1. gaseous c-C4H8, name: cyclobutane: ωB97X-D3(BJ) partial charge per CH<sub>2</sub> group (Hirshfeld) 0.00 e
2. gaseous c-C3H6, name: cyclopropane: ωB97X-D3(BJ) partial charge per CH<sub>2</sub> group (Hirshfeld) 0.00 e